First-principles data

When a (001)-oriented Ba₂HfO₄ surface in I4/mmm (20.4 Å film) is calculated with DFT (PBE), the mean distance to the nearest neighbour is 2.272 Å, the distance between the film's outermost nuclei is 17.68 Å and the shortest distance between two atoms is 2.065 Å.
When a (010)-oriented ordered Sn₀.₄Ge₀.₆S₀.₄Te₀.₆ surface in Cm (6.2 Å film) is calculated with DFT (PBEsol), the mean distance to the nearest neighbour is 2.607 Å, the distance between the film's outermost nuclei is 4.237 Å and the shortest distance between two atoms is 2.218 Å.
We ran DFT (PBEsol) on a (010)-oriented ordered W₀.₅Mo₀.₅Si₂ surface in Cmmm (11.7 Å film) and found that its mean distance to the nearest neighbour is 2.550 Å, its distance between the film's outermost nuclei is 10.25 Å and its shortest distance between two atoms is 2.507 Å.
When a (112̄0)-oriented ordered In₀.₈Al₀.₂P₀.₆As₀.₄ surface in R3m (4.1 Å film) is calculated with DFT-LDA, the mean distance to the nearest neighbour is 2.441 Å, the distance between the film's outermost nuclei is 2.835 Å and the shortest distance between two atoms is 2.287 Å.
When the (100) surface of α-cristobalite GeO2 in P41212 (5.0 Å film) is calculated with DFT (PBEsol), the mean distance to the nearest neighbour is 1.761 Å, the distance between the film's outermost nuclei is 2.235 Å and the shortest distance between two atoms is 1.747 Å.
We ran DFT (PBEsol) on a (112̄0)-oriented TaCu surface in R3̄m (6.9 Å film) and found that its mean distance to the nearest neighbour is 2.580 Å, its distance between the film's outermost nuclei is 5.292 Å and its shortest distance between two atoms is 2.472 Å.
When a nanosheet of ordered GaSe₀.₅S₀.₅ in P3m1 (3 layers) is calculated with PBE+D3(BJ), the mean distance to the nearest neighbour is 2.409 Å, the height between the outermost atoms is 20.33 Å and the mean spacing of the layers is 7.807 Å.
When a nanosheet of ordered PdTe₀.₅Se₁.₅ in P2₁ (2 layers) is calculated with rev-vdW-DF2, the mean distance to the nearest neighbour is 2.485 Å, the height between the outermost atoms is 5.628 Å and the mean spacing of the layers is 3.802 Å.
When a (110)-oriented IrNiCuAl₃ surface in P4mm (6.3 Å film) is calculated with DFT (PBE), the mean distance to the nearest neighbour is 2.521 Å, the distance between the film's outermost nuclei is 4.589 Å and the shortest distance between two atoms is 2.413 Å.
When a sheet of Nb2W2MoS10 in Cm (1 layer) is calculated with r2SCAN+D3(BJ), the mean distance to the nearest neighbour is 2.413 Å, the height between the outermost atoms is 3.120 Å, the lattice constant a is 3.253 Å and the lattice constant b is 28.18 Å.
We ran DFT (PBE) on a slab model of the (001) surface of PdAl (about 7 Å thick, with Pt for the outermost Al) and found that its mean distance to the nearest neighbour is 2.525 Å, its height between the outermost atoms is 5.774 Å and its distance from a replaced site to the nearest atom of the rest of the film is 2.509 Å.
We ran DFT (PBEsol) on a (001)-oriented Ta₂NbGe₆ surface in C222 (6.8 Å film) and found that its mean distance to the nearest neighbour is 2.647 Å, its distance between the film's outermost nuclei is 4.802 Å and its shortest distance between two atoms is 2.574 Å.